Simulation summary

TmRuB2 (Pnma); r²SCAN; mean Tm Bader volume: 13.3 Å³; mean Ru Bader volume: 16.6 Å³; mean B Bader volume: 9.1 Å³
Hf2WB6 (P6/mmm, #191); r²SCAN; net spin moment: 0.05 μ_B/atom
TbRh4B4 (P42/nmc, #137); r²SCAN; G: 103 GPa; E: 271 GPa; Poisson's ratio (μ): 0.32; calculated density: 9.74 g cm⁻³; K: 244 GPa; universal elastic anisotropy (AU): 0.42
Rb2CeCu3F12 (Cm, #8); HSE06; calculated min. direct gap: 3.18 eV
Sc6C2NS2 (C2/m, #12); r²SCAN; mean atoms-in-molecules (AIM) charge on Sc: 1.60 e; mean atoms-in-molecules (AIM) charge on C: -2.28 e; mean atoms-in-molecules (AIM) charge on N: -1.96 e; mean atoms-in-molecules (AIM) charge on S: -1.53 e
LaIr2Ge2 (I4/mmm, #139); r²SCAN; L* (CIELAB colour): 72; CIELAB a* (+ red, − green): 3; yellowness (b*): -1; metric chroma C*ab: 3
Na4OBr2 (I4/mmm, #139); r²SCAN shifted to the HSE06 gap; refractive index n (λ → ∞): 1.66; high-frequency relative permittivity: 2.76; optical constant n at 589 nm: 1.70; long-wavelength refractive-index anisotropy: 0.001; 589 nm birefringence: 0.000; Abbe number: 25
YRhB4 (Pbam, #55); r²SCAN; N_4d(EF) of Y in states/(eV·Y atom): 0.25; N_4d(EF) of Rh in states/(eV·Rh atom): 0.46; N_2p(EF) of B in states/(eV·B atom): 0.13
La12MgNi6 (Im-3); r²SCAN; volume per atom: 28.4 Å^3/atom
ZnO (Pm-3n); r²SCAN; B/G: 4.44; longitudinal speed of sound: 5.78 km s⁻¹; S-wave velocity VS: 2.41 km s⁻¹; Debye-averaged speed of sound: 2.72 km s⁻¹; Debye temperature: 333 K; minimum lattice contribution to the thermal conductivity: 0.99 W/m·K; vs expt.: ZnO (P63mc): longitudinal speed of sound = 6.37 km/s (303 K), transverse speed of sound = 2.72 km/s; ZnO (wurtzite, P63mc): Debye temperature = 419.1 K (298 K, from elastic constants, Hill average of single-crystal elastic constants, ultrasonic pulse)
Y4Ir2Cu (R-3m, #166); r²SCAN; Y 4d electron count per atom (filled states): 2.1; barycentre of the filled part of the Y 4d band referenced to the Fermi energy: -2.33 eV; Ir 5d electron count per atom (filled states): 8.1; barycentre of the filled part of the Ir 5d band referenced to the Fermi energy: -2.67 eV; Cu 3d electron count per atom (filled states): 9.7; barycentre of the filled part of the Cu 3d band referenced to the Fermi energy: -3.24 eV
GdScSi (I4/mmm); r²SCAN; abs. cross section per particle volume (small sphere in water, 400–700 nm): 16 μm²/μm³; abs. cross section per particle volume (small sphere in water, 700–1350 nm): 4.6 μm²/μm³
Ca3ScZr2As6 (C2/m); r²SCAN; mean imaginary part of the interband dielectric function from 800 to 2500 nm: 12
CaAsO3 (Cmcm); r²SCAN; calculated bandgap: 0.00 eV
SrY4Si3O13 (P63, #173); r²SCAN; hole effective mass along the c axis: 1.4 m_0
Y4CoZn3 (P4/mmm); r²SCAN; elastic stiffness C11: 106 GPa; elastic stiffness C12: 45.6 GPa; elastic stiffness C13: 49.8 GPa; elastic stiffness C33: 101 GPa; elastic stiffness C44: 47.6 GPa; elastic stiffness C66: 46.1 GPa
Rh4AgZnGa2 (P4/mmm, #123); r²SCAN; N(EF): 0.51 per eV per atom
SnBi (P4/nmm, #129); r²SCAN+rVV10; N(EF) including spin-orbit coupling: 0.40 per eV per atom
Ce6PuMg2 (C2/m); r²SCAN; N(EF): 1.29 per eV per atom
NiCu3Zn4 (P4/mmm); r²SCAN; real permittivity ε′ at 633 nm: -12; ε2 at 633 nm: 6.8
TiCoAl5 (P4/mmm, #123); r²SCAN; G: 85.4 GPa; E: 208 GPa; Poisson's ratio (μ): 0.22; calculated density: 3.81 g cm⁻³; K: 124 GPa; universal elastic anisotropy (AU): 0.07
Au2GeTe (R-3m, #166); r²SCAN; Te 5s electron count per atom (filled states): 1.9; barycentre of the filled part of the Te 5s band referenced to the Fermi energy: -11.64 eV; Te 5p electron count per atom (filled states): 4.3; barycentre of the filled part of the Te 5p band referenced to the Fermi energy: -3.49 eV
In3Ga2Bi2 (C2/m); r²SCAN+rVV10; calculated bandgap: 0.00 eV
GeVTe3 (R-3, #148); r²SCAN+rVV10; unsigned on-site spin magnetic moment (V, w/ SOC): 2.03 Bohr magnetons
C17H14ClIO2S (P-1); r²SCAN+rVV10; C 2p electron count per atom (filled states): 2.8; occupied C 2p band centre relative to the VBM: -5.04 eV; H 1s electron count per atom (filled states): 0.7; occupied H 1s band centre relative to the VBM: -5.59 eV; O 2p electron count per atom (filled states): 4.4; occupied O 2p band centre relative to the VBM: -4.25 eV
Sr2Pt3AgZn4 (P-4m2, #115); r²SCAN; abs. cross section per particle volume (small sphere in water, 400–700 nm): 23 μm²/μm³; abs. cross section per particle volume (small sphere in water, 700–1350 nm): 5.1 μm²/μm³
SrIn2Se4 (Fddd, #70); r²SCAN + SOC; magnitude of the valence-band spin splitting: 0.00 meV; valence-band spin-splitting strength αv: 0.00 eV Å; CB spin splitting: 0.00 meV; conduction-band spin-splitting coefficient α: 0.00 eV Å
Ti2AsSe6 (C2/m, #12); r²SCAN+rVV10; barycentre of the filled part of the Se 4p band referenced to the Fermi energy: -2.56 eV
Pt8Zn2Sb (C2/m, #12); r²SCAN; N(EF) including spin-orbit coupling: 0.64 per eV per atom
YAgTeSe (P21); r²SCAN+rVV10; B/G: 2.11; longitudinal speed of sound: 3.76 km s⁻¹; S-wave velocity VS: 2.02 km s⁻¹; Debye-averaged speed of sound: 2.26 km s⁻¹; Debye temperature: 225 K; minimum lattice contribution to the thermal conductivity: 0.49 W/m·K
Ca2HfPt4Ge3 (P-4m2, #115); r²SCAN; real permittivity ε′ at 633 nm: 4.5; ε2 at 633 nm: 13
Y3In3HfSe8 (R-3m, #166); r²SCAN+rVV10; ΔEf: -1.50 eV atom⁻¹